Computed values

Within DFT-r2SCAN, LaMg8Ir4 in I4/mmm is found to have a La 5d electron count per atom (filled states) of 2.7, a mean energy of the filled lanthanum 5d states measured from the Fermi level of -2.22 eV, a La 4f electron count per atom (filled states) of 0.2, a mean energy of the filled lanthanum 4f states measured from the Fermi level of -1.72 eV, an Ir 5d electron count per atom (filled states) of 8.6 and a mean energy of the filled iridium 5d states measured from the Fermi level of -2.22 eV. Ca3GeO4Cl2 in Pnma was studied in DFT-r2SCAN, where its Ge 4s electron count per atom (filled states) equals 0.5, its VBM-referenced center of mass of the occupied Ge 4s partial DOS equals -5.93 eV, its Ge 4p electron count per atom (filled states) equals 1.0, its VBM-referenced center of mass of the occupied Ge 4p partial DOS equals -3.21 eV, its O 2p electron count per atom (filled states) equals 5.2 and its VBM-referenced center of mass of the occupied O 2p partial DOS equals -1.53 eV. InAsSe3S in P1 was studied in r²SCAN+rVV10, where its In 5s electron count per atom (filled states) equals 1.0, its VBM-referenced center of mass of the occupied In 5s partial DOS equals -5.99 eV, its In 5p electron count per atom (filled states) equals 1.6, its As 4s electron count per atom (filled states) equals 1.5, its VBM-referenced center of mass of the occupied As 4s partial DOS equals -12.44 eV and its As 4p electron count per atom (filled states) equals 2.9. Sn5O6 in P21/c was studied in r²SCAN+rVV10, where its Sn 5s electron count per atom (filled states) equals 1.3, its VBM-referenced center of mass of the occupied Sn 5s partial DOS equals -5.05 eV, its Sn 5p electron count per atom (filled states) equals 1.2, its VBM-referenced center of mass of the occupied Sn 5p partial DOS equals -3.66 eV, its O 2p electron count per atom (filled states) equals 5.0 and its VBM-referenced center of mass of the occupied O 2p partial DOS equals -3.91 eV. InTaO4 in I41md was studied in DFT-r2SCAN, where its O 2p electron count per atom (filled states) equals 4.9 and its VBM-referenced center of mass of the occupied O 2p partial DOS equals -2.32 eV. LaNi3Pd2 in P6/mmm was studied in DFT-r2SCAN, where its La 5d electron count per atom (filled states) equals 2.2, its mean energy of the filled lanthanum 5d states measured from the Fermi level equals -2.88 eV, its La 4f electron count per atom (filled states) equals 0.2, its mean energy of the filled lanthanum 4f states measured from the Fermi level equals -2.15 eV, its Ni 3d electron count per atom (filled states) equals 8.8 and its mean energy of the filled nickel 3d states measured from the Fermi level equals -1.66 eV. Within DFT-r2SCAN, Zr2Se2S in C2/c is found to have a Zr 4d electron count per atom (filled states) of 2.9, a Se 4p electron count per atom (filled states) of 4.6, a mean energy of the filled selenium 4p states measured from the Fermi level of -3.93 eV, a S 3p electron count per atom (filled states) of 4.5 and a mean energy of the filled sulfur 3p states measured from the Fermi level of -4.76 eV. Sr2MgGa3Al4 in P-4m2 was studied in DFT-r2SCAN, where its Ga 4s electron count per atom (filled states) equals 1.1, its mean energy of the filled gallium 4s states measured from the Fermi level equals -6.97 eV, its Ga 4p electron count per atom (filled states) equals 2.7, its mean energy of the filled gallium 4p states measured from the Fermi level equals -3.05 eV, its Al 3p electron count per atom (filled states) equals 2.4 and its mean energy of the filled aluminum 3p states measured from the Fermi level equals -3.07 eV. Within r²SCAN+rVV10, BiCmCl6 in C2 is found to have a Cl 3p electron count per atom (filled states) of 5.4 and a VBM-referenced center of mass of the occupied Cl 3p partial DOS of -1.72 eV. Within r²SCAN+rVV10, C20H20Cl2N2O4 in P-1 is found to have a C 2p electron count per atom (filled states) of 2.6, a VBM-referenced center of mass of the occupied C 2p partial DOS of -5.72 eV, a H 1s electron count per atom (filled states) of 0.6, a VBM-referenced center of mass of the occupied H 1s partial DOS of -6.11 eV, an O 2p electron count per atom (filled states) of 4.6 and a VBM-referenced center of mass of the occupied O 2p partial DOS of -3.65 eV. AgCdScCl6 in P-31c was studied in r²SCAN+rVV10, where its Ag 4d electron count per atom (filled states) equals 9.9, its VBM-referenced center of mass of the occupied Ag 4d partial DOS equals -1.44 eV, its Cd 4d electron count per atom (filled states) equals 10, its VBM-referenced center of mass of the occupied Cd 4d partial DOS equals -7.39 eV, its Sc 3d electron count per atom (filled states) equals 1.5 and its Cl 3p electron count per atom (filled states) equals 5.5. C11H12Br2N2Pd in P-1 was studied in r²SCAN+rVV10, where its N 2p electron count per atom (filled states) equals 3.3, its VBM-referenced center of mass of the occupied N 2p partial DOS equals -5.37 eV, its H 1s electron count per atom (filled states) equals 0.6, its VBM-referenced center of mass of the occupied H 1s partial DOS equals -6.15 eV, its Pd 4d electron count per atom (filled states) equals 8.8 and its VBM-referenced center of mass of the occupied Pd 4d partial DOS equals -1.60 eV.